Simulation summary

The (110) face of tetragonal Hf2NiTa [P4/mmm] (6.6 Å film) was studied in DFT (r2SCAN), where its work function equals 4.09 eV.
Within DFT (LDA), a neutral H_i center in rhombohedral C2N2Nb3Ti [R3m] (32-atom cell) is found to have a density of states within about 0.4 eV of the Fermi level of 0.321 states/eV per atom.